r²SCAN predicts that MoNi4P in Pnma has a volume of 11.3 Å3/atom.